PBE run on PdAu2In3 in R3m, #160, (0001)-plane biaxial strain: +0.5% finished: εzz (z normal to the (0001) plane) = -0.621 %
PBE run on HfMo5CN5 in P3m1, #156, (0001)-plane biaxial strain: -2.25% finished: εzz (z normal to the (0001) plane) = 1.208 %
PBE run on SrSnHfZrO6 in R3m, #160, (0001)-plane biaxial strain: -0.5% finished: εzz (z normal to the (0001) plane) = 0.439 %
PBEsol run on Au2CuIn3Sn6 in P3m1, #156, (0001)-plane biaxial strain: -0.8% finished: εzz (z normal to the (0001) plane) = 0.797 %
rVV10 run on GeSb2S2Te2 in R3m, #160, (0001)-plane biaxial strain: +2% finished: εzz (z normal to the (0001) plane) = -2.166 %
r2SCAN run on MgTi4O8 in R-3m, -0.8% biaxial strain in the (0001) plane finished: εzz (z normal to the (0001) plane) = 0.566 %
LDA run on Ga4AlP2As3 in R3m, #160, (0001)-plane biaxial strain: +1% finished: εzz (z normal to the (0001) plane) = -0.479 %
PBEsol run on NbMoN2 in P-3m1, #164, (0001)-plane biaxial strain: +1.5% finished: εzz (z normal to the (0001) plane) = -0.992 %
PBE run on Mg2CdZn5Se8 in R3m, #160, (0001)-plane biaxial strain: -2% finished: εzz (z normal to the (0001) plane) = 1.352 %
PBEsol run on Hg2SSe in P3m1, #156, (0001)-plane biaxial strain: +2.4% finished: εzz (z normal to the (0001) plane) = -2.143 %
PBE run on MgZnO2 in P3m1, #156, (0001)-plane biaxial strain: +1% finished: εzz (z normal to the (0001) plane) = -1.063 %
PBE run on Ga5P2As2Sb in R3m, +1.5% biaxial strain in the (0001) plane finished: εzz (z normal to the (0001) plane) = -0.622 %
PBEsol run on CoNiSi4 in R-3m, -2.4% biaxial strain in the (0001) plane finished: εzz (z normal to the (0001) plane) = 1.812 %
PBE run on Hf2ZrNb2N5 in R-3m, #166, (0001)-plane biaxial strain: +2% finished: εzz (z normal to the (0001) plane) = -2.222 %
rev-vdW-DF2 run on WSnSe4 in P-6m2, #187, (0001)-plane biaxial strain: +2.4% finished: εzz (z normal to the (0001) plane) = -2.595 %
r2SCAN run on TaSnS2 in P6_3/mmc, #194, (0001)-plane biaxial strain: +1% finished: εzz (z normal to the (0001) plane) = -0.334 %